When V2Ba3O3S4 (space group No. 173) is calculated with r²SCAN, the shear modulus is 19.7 GPa, the Young's modulus is 52.2 GPa, the Poisson ratio is 0.32, the density is 4.27 g/cm³, the hydrostatic bulk modulus is 49.3 GPa and the universal anisotropy index is 0.40.

We ran r²SCAN+rVV10 on Bi2AgSr (space group No. 139) and found that its shear modulus is 16.9 GPa, its Young's modulus is 44.6 GPa, its Poisson ratio is 0.32, its density is 8.81 g/cm³, its hydrostatic bulk modulus is 38.7 GPa and its universal anisotropy index is 0.85.

We ran r²SCAN+rVV10 on Ca5BaAs4 (space group No. 12) and found that its shear modulus is 17.3 GPa, its Young's modulus is 44.1 GPa, its Poisson ratio is 0.27, its density is 3.45 g/cm³, its hydrostatic bulk modulus is 23.3 GPa and its universal anisotropy index is 5.0.

We ran r²SCAN on Ta6Mg3O11 (space group No. 164) and found that its shear modulus is 101 GPa, its Young's modulus is 260 GPa, its Poisson ratio is 0.29, its density is 9.38 g/cm³, its hydrostatic bulk modulus is 204 GPa and its universal anisotropy index is 0.14.